Simulation summary

Task: estimate the HSE06 hybrid DFT result for the magnesium–fluorine complex (Mg(Al)–F(O)) in theta-aluminum(III) oxide (charge -1, spin 1/2, on the O site with 3 Al at a mean 1.83 Å and the Al site with 6 O at a mean 1.93 Å, about C1 symmetry, nucleus: Al with 6 O at 1.78 to 2.04 Å, 3.23 Å from the atom with the most spin) (remark: this charge is never the stable one).
Answer: ²⁷Al nuclear quadrupole coupling constant (NQCC) -8.48 MHz, EFG asymmetry parameter η 0.56, integrated spin magnetization in the atom's Voronoi volume 0.014 electrons, N_s↑ − N_s↓ in the atom's PAW sphere 0.008 electrons, net p-electron spin within the atom's projector augmented-wave sphere 0.005 electrons and d-orbital spin population in the atom's PAW sphere 0.002 electrons

Q: What does r2SCAN meta-GGA give for the recoil ejection of SiHF2 from the surface of Si(110), with one H on each top Si atom, then modified (added HF: 1.6 per nm²) (kick along the outward normal to the group SiHF2 as a whole, which has 1 Si-Si bond to the surface and whose Si lies 0.91 Å below the highest atom, 1.25 nm² cell at 0 K) (remark: Bader's method divides the host's own bonds unreliably)?
A: The QTAIM charge of the kicked Si atom prior to the kick is 2.10 e and the average QTAIM charge of the Si atoms directly bonded to it before the impulse is 0.70 e.

Task: estimate the r²SCAN on HSE06 geometries result for the scandium–lithium complex (Sc(Ga)–Li(Ga)) in gallium mononitride (charge 0, spin 1, about Cs symmetry, nucleus: Sc with 4 N at 2.02 to 2.11 Å, part of the defect, 4.61 Å from the atom with the most spin).
Answer: integrated spin magnetization in the atom's Voronoi volume 0.011 electrons

Q: What does PBEsol on rescaled r²SCAN geometries give for a freestanding 1.06-nm-diameter nanowire oriented along the [001] direction of titanium trialuminide (space group I4/mmm, tetragonal) (D0₂₂ phase, 48 atoms per 1D unit cell, Al36Ti12) (remark: partly reconstructed from the ideal cut; functionals differ widely on its moments)?
A: The largest atomic moment, m_max is 0.42 μ_B, the minimum local magnetic moment (negative if antiparallel to the largest) is -0.04 μ_B and the summed site magnetic moments Σm_i per 48-atom cell is 2.14 μ_B.

Q: What does rev-vdW-DF2 on r²SCAN+rVV10 geometries give for one S atom on free-standing monolayer 1H-MoS2 with O in place of one S of the upper face (remark: r2SCAN+rVV10 missed the one such barrier measured; bonds of the sheet break open; the guest pulls one of the sheet's atoms from its place; changing places with one of the sheet's atoms may be far easier; partly strain, at r2SCAN+rVV10's lattice constant)?
A: The E_TS for permeation (relative to the free atom) is 2.89 eV and the energy relative to an adatom on the pristine sheet, at the transition state for passing through is 5.02 eV.

Q: What does r2SCAN meta-GGA give for an O atom (bonded to 2 In and 1 Zn; 2.89 Å from the defect) at interstitial H (charge -1; as H on metal; nearest metals Zn at 1.6 Å, Ga at 1.7 Å, Ga at 3.2 Å, Ga at 3.5 Å and Zn at 3.6 Å) in non-crystalline In–Ga–Zn oxide with [In]:[Ga]:[Zn] = 2:3:1 (remark: not checked against measurements; a learned potential made the glass; usually not the lowest form at this charge; without the cell's charged background, about 0.2 eV higher per unit of positive charge; with the core hole its sign may differ)?
A: The O 1s binding energy shift in the initial-state approximation, relative to the O mean in the pristine film is -0.40 eV and the O 1s BE shift (initial state only, same atom, defective minus pristine) is 0.03 eV.

Task: estimate the binary-encounter-Bethe (BEB) theory on Hartree-Fock orbitals with an ωB97M-V threshold result for gaseous dmamp (name: 1-dimethylamino-2-methyl-2-propoxyl radical) (remark: not checked against measurements).
Answer: Maxwell-averaged electron ionisation rate coefficient ⟨σv⟩ at T_e = 2 eV 4.3e-16 m³/s

Q: What does DFT (PBEsol) give for the ledge along [011] on the (100)-oriented surface of cobalt metal (space group Fm-3m, cubic) (10-fold coordinated Co atom (neighbors within 2.94 Å) on the stepped (11 -1 1) surface with 13.5 Å wide terraces and unreconstructed single-layer steps)?
A: The atomic shift from the bulk-truncated position perpendicular to the vicinal plane (positive toward the vacuum) is 0.03 Å, the mean bond strain with respect to the bulk crystal is -0.3 %, the centroid of the occupied d-projected DOS with respect to E_F is -2.16 eV and the local magnetic moment is 1.69 μ_B.

Task: estimate the DFT-LDA result for wurtzite ZnO with Na on 25% of the cation sites and Al on 25% of the cation sites (stress-free, one quasi-random Zn24Na12Al12O48 cell, uniform polarization reversal through the layered hexagonal structure) (remark: not checked against measurements).
Answer: activation barrier for ferroelectric switching 37.6 meV per formula unit, ΔE(reversed − initial), same dopant site occupancy -9.6 meV per formula unit and P_sp (half the switching charge along c) 81.4 μC cm⁻²

Task: estimate the ωB97X-D3(BJ) result for the gas-phase oxidative addition Ru(PhEt) + Cl2 → Ru(PhEt)Cl2 (PhEt: ethylbenzene).
Answer: Cl–Cl distance of the broken bond in the product 3.25 Å, MBO(Cl···Cl) in the product, broken bond 0.00, bond length of the shorter of the newly formed Ru-Cl bonds in the product 2.28 Å, Mayer BO of the shorter new Ru-Cl bond in the product 0.90, longer new Ru-Cl bond length in the product 2.29 Å and MBO of the longer newly formed Ru–Cl bond in the product 0.88

Q: What does r2SCAN meta-GGA give for substitutional Te on the P site at the In-core 90° Shockley partial in indium monophosphide (space group F-43m, cubic) (Burgers vector 1/6⟨112⟩, line along ⟨110⟩, glide plane (111), core structure: glide set, with the double-period reconstruction, one defect per 16.7 Å of line) (remark: this method missed its lab check in Si; includes the potential of a charged line, which depends on the cell)?
A: The dislocation binding energy of the defect with charge +1, positive if attractive is 0.54 eV.

Q: What does r2SCAN meta-GGA give for a lithium dopant on a tantalum site (Li(Ta)) in cubic tantalum(IV) carbide (remark: not checked against measurements)?
A: The isotropic elastic dipole (positive for lattice expansion) is -3.7 eV.